1. aluminum antimonide (AlSb) [F4̄3m], P_Al center, charge state +1, 1 unpaired electron: r2SCAN meta-GGA on-site force constant of P (softest direction) 6.8 eV/Å², on-site force constant of P (intermediate direction) 6.8 eV/Å², on-site force constant of P (stiffest direction) 7.3 eV/Å²